First-principles data

- gas-phase conversion of InHF$_2$ to InH$_2$F via protonolysis by H$_2$ with release of HF: r2SCAN-D4//ωB97X-D3(BJ) reaction enthalpy at 298 K 52.6 kJ/mol
- gas-phase reaction between AlF$_3$ and GeH$_3$ yielding AlF$_2$ and GeH$_3$F by abstraction: r2SCAN-D4//ωB97X-D3(BJ) reaction enthalpy at 298 K 111.2 kJ/mol